First-principles data

Calculations on Rh in place of one Pd atom 4.5 Å below the Pd(111) surface with rev-vdW-DF2 yield a vertical position of Rh above the clean surface's outermost atoms of -4.51 Å, a distance of Rh from the ideal lattice position of 0.00 Å, a shortest Rh–Pd distance of 2.73 Å, a Rh Bader charge of 0.11 e and a maximum host-atom displacement of 0.03 Å. Calculations on a single Rh dopant replacing a host atom 4.2 Å under the Ru(0001) surface with rev-vdW-DF2 yield a vertical position of Rh above the clean surface's outermost atoms of -4.20 Å, a distance of Rh from the ideal lattice position of 0.01 Å, a shortest Rh–Ru distance of 2.66 Å, a Rh Bader charge of -0.21 e and a maximum host-atom displacement of 0.02 Å.